| compound | space group | theory | remark | undoped electrical conductivity over relaxation time along the third principal axis at room temperature [×10¹⁸ per Ω m s] | undoped electrical conductivity over relaxation time along the third principal axis at 600 K [×10¹⁸ per Ω m s] | undoped electrical conductivity over relaxation time along the third principal axis at 900 K [×10¹⁸ per Ω m s] |
|---|---|---|---|---|---|---|
| AuGe2S2 | C2/m, no. 12 | r2SCAN + spin-orbit coupling | The undoped crystal's own electrons and holes change the coefficient by 10 μV/K or more up to 10²¹ per cm³ at 300 K, up to 10²¹ at 600 K and up to 10²¹ at 900 K, and the second set's often at heavier doping and lower temperature too. Those values hang on the overlap, and on giving electrons and holes the same relaxation time. r2SCAN can close a real gap. HSE06 gives these bands no gap | 12 | 11 | 10 |